First-principles data

crystal & symmetry & case & method & remark & result \\
\hline
La4 O7 Pd1 & C2/m & (20-1) facet, terminated by O over La & r²SCAN & - & direction-averaged surface stress (tensile positive) 2.7 N/m \\
C6H6Cl2FeN2S2 & C2/c & (001) facet, terminated by S over H & r2SCAN+rVV10 & - & site-projected magnetic moment of the outermost Fe atoms 3.43 μB \\
monoclinic HfO2 & P21/c & interstitial Cu, in the growth that favours it most & r2SCAN with HSE06 band edges & further charges may be stable & formation energy in the +3 charge state with the Fermi level at the valence band maximum -3.40 eV; formation energy in the +2 charge state with the Fermi level at the valence band maximum -2.49 eV; formation energy in the +1 charge state with the Fermi level at the valence band maximum -0.20 eV; formation energy in the 0 charge state with the Fermi level at the valence band maximum 4.60 eV; formation energy in the -1 charge state with the Fermi level at the valence band maximum 9.14 eV \\
Ca2GaNbO6 & C2/m & (111) surface, ending in half a plane of O over half a plane of O and O & r²SCAN & - & calculated surface band gap 3.62 eV \\